Simulation summary

According to rev-vdW-DF2, Sc<sub>6</sub>AgTe<sub>2</sub> (10-10) [P-62m] (13.5 Å film) has a work function φ of 3.54 eV.
According to vdW-DF2, Pd<sub>5</sub>Se (0 1 0) [C2/m] (6.5 Å film) has a work function φ of 5.41 eV.
According to PBEsol, NbMo<sub>4</sub> (0 1 0) [Fmmm] (9.0 Å film) has a work function φ of 4.59 eV.
According to rVV10, a 2D form of TaSn<sub>3</sub>S<sub>6</sub>Se<sub>2</sub> [Pm] (2 layers) (remark: doubtful) has a work function φ of 5.56 eV.
At the LDA level, CaIr<sub>2</sub>SiGe (1 0 0) [P4/nmm] (6.2 Å film) shows a work function φ of 4.40 eV.
At the HSE06 level, LaAu<sub>2</sub> (1 1 0) [Imma] (5.9 Å film) shows a work function φ of 3.43 eV.
At the HSE06+D3(BJ) level, a 2D form of VNi<sub>2</sub>Te<sub>3</sub> [P2<sub>1</sub>/m] (1 layer) shows a work function φ of 4.82 eV.
At the vdW-DF-cx level, LaIrRhSb<sub>2</sub> (1 0 0) [P4/nmm] (4.6 Å film) shows a work function φ of 3.55 eV.